DFT results

r²SCAN+rVV10 gives the (10-14) facet of palladium lead selenide (PdPb2Se) [R-3m, No. 166] a surface energy of 0.53 J/m2.
r²SCAN predicts that the (010) facet of scandium nickel phosphide (ScNi4P2) [Cmmm, No. 65] (no spin) has a surface energy of 1.34 J/m2.
r²SCAN predicts that CoGe3MnTe9Zn4 (10-1) [Cm, No. 8] has a surface energy of 0.33 J/m2.
r²SCAN gives the (10-1) facet of hafnium tantalum gallium silicide (Hf3TaGaSi) [C2, No. 5] a surface energy of 2.41 J/m2.